Computed values

crystal	symmetry	functional	remark	heat of formation [eV/atom]
NbSnS2Se2	P-3m1	optB86b-vdW	doubtful: it includes the strain energy of another functional's geometry	-0.67
MgScAlHfO6	R3, No. 146	BLYP	doubtful: it includes the strain energy of another functional's geometry	-3.46
Ti2SSe3	Pmm2, No. 25	r2SCAN+rVV10	doubtful: it includes the strain energy of another functional's geometry	-1.22
Zn4O3S	I-42m, No. 121	DFT (r2SCAN)	-	-1.41